DFT results

Q: What does transition-state theory on RPBE give for an isolated Cr adatom at the A step of stepped Ni(111) (square microfacet) (remark: the same calculation in r2SCAN+rVV10 missed its lab check on barriers)?
A: The hop frequency per pathway for crossing the descending step at 25 °C is 4200 s⁻¹, the hop frequency per pathway for crossing the descending step at 100 °C is 220000 s⁻¹, the hop frequency per pathway for crossing the descending step at 250 °C is 2.1e+07 s⁻¹ and the hop frequency per pathway for crossing the descending step at 400 °C is 2.6e+08 s⁻¹.

Q: What does optB88-vdW//rev-vdW-DF2 give for the reaction IrCp(CO)2* + O* → Ir(cyclo[CCHCHCHCH])(CO)2* + OH* on Ir(100) (remark: this method puts whole depositions too far uphill; an adsorbate's ring lies on the surface, and has nearly left its metal)?
A: The ΔE of reaction with adsorbates at infinite separation is -0.59 eV.

Q: What does ωB97X-D3(BJ) give for the gas-phase protolysis ZrF4 + H2O2 → Zr(OOH)F3 + HF?
A: The entropy of reaction at 298 K and 1 bar is -2.7 J/(mol K) and the ΔZPVE from reactants to products is -5.2 kJ/mol.

Q: What does rev-vdW-DF2 give for CH₂C(C)O* on Al/Ru-terminated RuAl(110) (remark: this method missed its lab check)?
A: The reaction energy to form it from the gases CH₄, H₂O and H₂ is 3.22 eV.

Q: What does rev-vdW-DF2 give for the reaction Si3H8* → SiH3SiH2* + SiH3* on Si-terminated CoSi2(111) precovered with 2.7 Me-amd per nm² (1.49 nm² cell, Me-amd: N,N'-dimethylacetamidinate) (remark: this method missed its lab check on clean surfaces' barriers; the layer has a lower arrangement that the search missed; the barrier may be too high, as the path starts above the reactants' lowest state; the layer rearranges into a higher form than its reference, and a lower one may exist; the clean surface's cell may differ in width)?
A: The difference in gas-referenced transition-state energy between the covered and clean surfaces (covered − clean) is 0.50 eV.

Q: What does r2SCAN with HSE06 band edges give for niobium-site lead (PbNb) in ferroelectric lithium niobate (R3c, #161) (remark: a further charge may be stable; this method missed its lab check)?
A: The maximum stable charge state is 1 e and the lowest stable net charge is -3 e.

Q: What does rev-vdW-DF2 give for the surface reaction Si₃H₈* + Cl* ⟶ SiH₃SiH₂SiH₂* + HCl* over Si-terminated NiSi₂(111) with 8.7 nm⁻² of preadsorbed Cl (1.15 nm² cell) (remark: this method missed its lab check on clean surfaces' barriers; the barrier may be too high, as the path starts above the reactants' lowest state; the surface itself rearranges; the layer rearranges into a higher form than its reference, and a lower one may exist; only an estimate, as no saddle converged)?
A: The difference in gas-referenced transition-state energy between the covered and clean surfaces (covered − clean) is 2.42 eV.

Task: estimate the r2SCAN with HSE06 band edges result for lanthanum-site indium (InLa) in A-type lanthanum oxide (remark: a further charge may be stable).
Answer: lowest stable net charge -2 e

Task: estimate the r2SCAN+rVV10 result for a surface Zr atom (bonded to 6 O, and to P of the adsorbate; 1.1 Å below the adsorbate-free surface's top heavy atom) beside intact adsorbed PH3 on bare, unpassivated (-111) surface of the monoclinic polymorph of ZrO₂ (coverage 0.75 per nm²).
Answer: length of the shortest zirconium–oxygen bond 2.08 Å, maximum Zr–O bond length 2.31 Å and surface–adsorbate Zr–P bond length 2.88 Å

Q: What does HSE06 hybrid DFT give for Li on Ga's site next to a vacancy of O in β-Ga2O3 (C2/m) (on the Ga site with 4 O neighbours at a mean 1.84 Å and the O site with 3 Ga neighbours at a mean 1.91 Å, net spin 1 μB at charge +1 and 0 μB at charge 0)?
A: The mass-weighted displacement ΔQ between charge states +1 and 0 is 2.49 amu^½ Å and the maximum atomic displacement between charge states +1 and 0 is 0.22 Å.

Q: What does DFT (PBEsol) give for Ni₃Al (trinickel aluminide) (Pm-3m, #221) (L12 structure, in shear on (111) along [-1-12], other stresses relaxed) (remark: past the first instability in PBEsol)?
A: The lowest phonon frequency at 17.5% shear strain (small-supercell wavevectors, translational modes excluded, negative if imaginary) is -1.61 THz, the lowest phonon frequency at 21% shear strain (small-supercell wavevectors, translational modes excluded, negative if imaginary) is -2.49 THz and the lowest phonon frequency at 24.5% shear strain (small-supercell wavevectors, translational modes excluded, negative if imaginary) is -3.04 THz.

Q: What does DD-PBE0 on HSE06 geometries give for a copper–gallium defect pair (Cuᵢ–Ga_Al) in α-alumina (R-3c, #167) (charge +2, spin 1/2, about C1 symmetry)?
A: The total aluminum spin population is -0.01 electrons, the total copper spin population is 0.74 electrons, the total gallium spin population is 0.00 electrons and the total oxygen spin population is 0.26 electrons.

Q: What does HISS give for a hydrogen–tungsten defect pair (Hᵢ–W_Hf) in ordered Hf₀.₅Zr₀.₅O₂ (Pc, #7) (net spin 2 μB at charge -1 and 1 μB at charge -2, in a metastable form at charge -2) (remark: this method missed its lab check)?
A: The (-2/-1) thermodynamic transition level above the valence band edge is 5.54 eV and the (-2/-1) thermodynamic transition level below the conduction band edge is 0.95 eV.

Q: What does HSE06 hybrid DFT give for Ag on Si's site in zinc-blende SiGe (F-43m) (an ordered alloy, charge +1, spin 1, about Cs symmetry, nucleus: Si with 4 Ge at 2.40 Å, 5.97 Å from the atom with the most spin, mean of 4 alike)?
A: The site spin magnetisation (Voronoi-cell integration) is 0.017 electrons, the s-projected spin magnetization within the atom's PAW sphere is 0.001 electrons, the atomic p spin population ρp (PAW sphere) is 0.007 electrons and the d-orbital spin population in the atom's PAW sphere is 0.001 electrons.

Q: What does r2SCAN ΔSCF on r2SCAN+rVV10 geometries give for a C atom (in C6H18N3V; bonded to 3 H and N; one of 6 alike) of the adsorbed product of the step O-H* + V(NMe2)4 → O-V(NMe2)3* + HNMe2 on silanol-terminated SiO₂ (α-cristobalite, (101) face) with 4.9 single ≡Si–OH sites per nm² (coverage 0.61 per nm²) (remark: not checked against measurements; the product may have lower forms)?
A: The ΔEB(C 1s) relative to C bound to 4 H in CH₄(g) is 0.11 eV, the initial-state contribution to the C 1s core-level shift relative to C bonded to 4 H in gas-phase CH₄ is 1.70 eV and the final-state contribution to the C 1s core-level shift relative to C bonded to 4 H in gas-phase CH₄ is -1.59 eV.

Q: What does r2SCAN-D4/SMD//B3LYP-D4 give for the aqueous cleavage of the Hf-O bond of Hf(OH)3-OZr(OH)3 (a cluster model of doped or mixed HfO2) by F⁻ (3 further explicit waters, etchant at 1 mol/L, a path on which the metal first binds the new group) (remark: this method missed its lab check; includes the metal's uptake of water; the metal may hold too few waters; forms with a further bridge, which can be much lower, were left out)?
A: The Gibbs free energy of the reactant complex relative to the separated reactants at 25 °C is -58.3 kJ/mol, the activation free energy from the separated reactants to the first transition state (Hf–F bond formation) at 25 °C is -38.1 kJ/mol, the Gibbs free energy change from the separated reactants to the bond-intact intermediate bearing a new non-water ligand on the metal center at 25 °C is -114.0 kJ/mol and the Gibbs free energy of TS2 (Hf–O bond cleavage) relative to the separated reactants at 25 °C is -63.1 kJ/mol.